Simulation summary

Crystal	Symmetry	System	Method	Remark	Result
SrRh6Sn3As	P-6m2	+2.25% shear strain between [11-20] and [1-100]	PET-OMAD-S (machine-learned potential)	-	strain energy per atom 1.631 meV/atom; σ_shear 1.312 GPa
Ag2Al	Cmmm, #65	uniaxially strained by +0.5% along [010]	SevenNet-l3i5 (machine-learned potential)	-	strain energy per atom 0.059 meV/atom; uniaxial normal stress (compression negative) 0.220 GPa
CuGaSi2O6	R3, #146	+2% equibiaxial strain in (0001)	DFT-PBEsol	-	strain energy per atom 10.32 meV/atom; avg. in-plane stress (+ = tension) 9.817 GPa
ZrHf4Co	P4/mmm, #123	uniaxially strained by -2.4% along [001]	DFT-r2SCAN	doubtful	strain energy per atom 2.483 meV/atom
HfOS	P213	+3% uniaxial strain along [001], other dimensions held	DFT-PBEsol	-	strain energy per atom 9.180 meV/atom; uniaxial normal stress (compression negative) 6.379 GPa
Ag2TeCl6	R-3	+0.5% biaxial strain in the (11-20) plane	r2SCAN+D3(BJ)	-	strain energy per atom -0.004 meV/atom; avg. in-plane stress (+ = tension) 0.136 GPa
B1 aluminum nitride	-	uniaxially strained by +1.5% along [001]	MEAM (force field)	-	strain energy per atom 2.101 meV/atom; uniaxial normal stress (compression negative) 5.027 GPa
ZrWCoSi2	I-4m2, #119	-1.5% equibiaxial strain in (001)	MACE-MPA-0 (machine-learned potential)	-	strain energy per atom 4.275 meV/atom; avg. in-plane stress (+ = tension) -2.982 GPa
HgTe	F-43m	-3% biaxial strain in the (110) plane, other dimensions held	DFT (LDA)	-	strain energy per atom 22.01 meV/atom; avg. in-plane stress (+ = tension) -3.694 GPa
RbYbSe2	R-3m, #166	-1% equibiaxial strain in (0001)	OFR2	4f levels left out	strain energy per atom 1.742 meV/atom; avg. in-plane stress (+ = tension) -0.915 GPa
delafossite cuprous aluminate	R-3m, #166	uniaxially strained by +2% along [1-100]	DFT-PBEsol	-	strain energy per atom 2.893 meV/atom; uniaxial normal stress (compression negative) 5.185 GPa
AgCuS	Cmcm	-3% biaxial strain in the (001) plane, other dimensions held	DFT-r2SCAN	-	strain energy per atom 21.50 meV/atom; avg. in-plane stress (+ = tension) -6.551 GPa